First-principles data

Crystal & Symmetry & Case & Functional & Surface energy γ [J/m^2] \\
\hline
InSbSn4 & R3m, rhombohedral & (0001) face & r2SCAN & 0.23 \\